Calculated properties

Q: What does r²SCAN give for V5Si (Cmmm)?
A: The Re(ε) at 633 nm is 5.2 and the ε″(633 nm) is 23.

Task: estimate the r²SCAN result for Cu2Co3PdSe8 (R3m).
Answer: Re(ε) at 633 nm 4.1 and ε″(633 nm) 19

Q: What does r²SCAN give for BaNi6Ga12 (R-3m)?
A: The Re(ε) at 633 nm is -6.7 and the ε″(633 nm) is 26.

Q: What does r²SCAN give for Mn3Fe4 (I4/mmm)?
A: The Re(ε) at 633 nm is -1.4 and the ε″(633 nm) is 29.

Q: What does r²SCAN give for Au3Sn2Bi (P2_1/m)?
A: The Re(ε) at 633 nm is -29 and the ε″(633 nm) is 19.

Task: estimate the r²SCAN+rVV10 result for La2YTe4 (Imma).
Answer: Re(ε) at 633 nm 9.0 and ε″(633 nm) 2.1

Task: estimate the r²SCAN result for Nb2Ni2Ir (P4/mbm).
Answer: Re(ε) at 633 nm 16 and ε″(633 nm) 27

Q: What does r²SCAN give for Ba2Zn4Ga (P2_1/m)?
A: The Re(ε) at 633 nm is -3.5 and the ε″(633 nm) is 17.

Task: estimate the r²SCAN result for AgAu2Cd4 (R-3m).
Answer: Re(ε) at 633 nm -18 and ε″(633 nm) 5.8

Q: What does r²SCAN give for Zr3RhSe (Cmcm)?
A: The Re(ε) at 633 nm is -0.83 and the ε″(633 nm) is 18.

Task: estimate the r²SCAN result for Ta5Al3 (Cmmm).
Answer: Re(ε) at 633 nm 3.3 and ε″(633 nm) 26

Task: estimate the r²SCAN result for Ba2AgAu6Ga (R-3m).
Answer: Re(ε) at 633 nm -2.3 and ε″(633 nm) 16